Simulation summary

Formula, Symmetry, Method, Total magnetic moment per atom [μB per atom]
OsRh3, P4/mmm, DFT (PBE), 0.0
hexagonal AlHfPt2, "P63/mmc, No. 194", r2SCAN meta-GGA, 0.0